Simulation summary

Formula	Symmetry	Theory	ΔHf [eV atom⁻¹]
IrYC2	Amm2	r2SCAN	-0.4